CsBrF6 [R-3m] by DFT-LDA → ΔE_f -1.78 eV per atom
Ag3CuSe2 [R-3m] by rVV10+SOC (remark: doubtful: it includes the strain energy of another functional's geometry) → ΔE_f 0.11 eV per atom
C10H8Br2F2Sb2Pt [P-1] by r²SCAN+D3(BJ) → ΔE_f -0.06 eV per atom
SnTe2 [I4/mcm] by DFT-LDA → ΔE_f -0.11 eV per atom
Co3PdSe4S4 [C2/m] by HSE06 hybrid DFT (remark: doubtful: it includes the strain energy of another functional's geometry) → ΔE_f -0.27 eV per atom
ordered Ta0.5Nb1.5AsN [Cm] by PET-OMat-S (machine-learned potential) → ΔE_f -0.65 eV per atom
CrNaF6 [Fm-3m] by DFT (PBEsol) → ΔE_f -2.44 eV per atom
Co4Ta3Ge2Si2 [Immm] by r²SCAN+rVV10 → ΔE_f -0.44 eV per atom
OsTaTi2 [P4/mmm] by HSE06 hybrid DFT (remark: doubtful: it includes the strain energy of another functional's geometry) → ΔE_f -0.45 eV per atom
Au2Cu3NiIn2 [Amm2] by MS-B86bl (remark: doubtful: it includes the strain energy of another functional's geometry) → ΔE_f -0.06 eV per atom
Cu7Co [I4/mmm] by PET-OMat-S (machine-learned potential) → ΔE_f 0.08 eV per atom
BaP2O6 [C2/c] by N12 (remark: doubtful: it includes the strain energy of another functional's geometry) → ΔE_f -2.48 eV per atom
PbLi2PH [Cmcm] by HSE06 hybrid DFT (remark: doubtful: it includes the strain energy of another functional's geometry) → ΔE_f -0.24 eV per atom
Ti2Ca3O7 [I4/mmm] by OFR2 → ΔE_f -3.21 eV per atom; vs measured: Ti2Ca3O7 (Cmc21): formation enthalpy = -3950.5 kJ/mol (298 K)
HfLa2CaO6 [R-3] by MS2 → ΔE_f -3.57 eV per atom
NpSbTe [P4/nmm] by DFT-LDA → ΔE_f -0.35 eV per atom
MoTa3Se8 [Imm2] by r²SCAN+D3(BJ) → ΔE_f -0.87 eV per atom
ZrTi5Sn2O [Cm] by DFT (PBEsol) → ΔE_f -0.94 eV per atom
Ni2CrAlC [P4/mmm] by r2SCAN meta-GGA → ΔE_f -0.15 eV per atom
CoRu4WTi2 [C2/m] by RPA@r²SCAN → ΔE_f -0.11 eV per atom
Ni6Co2MnFe3 [Pm] by DFT (PBEsol) → ΔE_f -0.01 eV per atom
TaPb2ScO6 [P4/mmm] by DFT (PBEsol) → ΔE_f -2.37 eV per atom
Na2VS2F [C2/m] by DFT-LDA (remark: doubtful: it includes the strain energy of another functional's geometry) → ΔE_f -1.70 eV per atom
GaAgLa2 [Fm-3m] by r2SCAN meta-GGA → ΔE_f -0.46 eV per atom
In2O [P-3m1] by DFT (PBEsol) → ΔE_f -0.69 eV per atom
Cu2CoAl3 [P4/mmm] by DFT (PBEsol) → ΔE_f -0.35 eV per atom
GeAs2S2Te2 [Pmm2] by DFT-LDA (remark: doubtful: it includes the strain energy of another functional's geometry) → ΔE_f -0.01 eV per atom
MoNb2ZrGe4 [R-3m] by r2SCAN meta-GGA → ΔE_f -0.16 eV per atom
TaBaP2 [R-3m] by r²SCAN+SOC → ΔE_f -0.91 eV per atom
InSn2AgTe4 [Imma], Imma ordered phase, 46% dissimilar pairs by DFT (PBEsol) → ΔE_f -0.23 eV per atom
SnHf3 [Pm-3n] by DFT (PBEsol) → ΔE_f -0.27 eV per atom
CuHgBeTe3 [Imm2] by r2SCAN meta-GGA → ΔE_f -0.20 eV per atom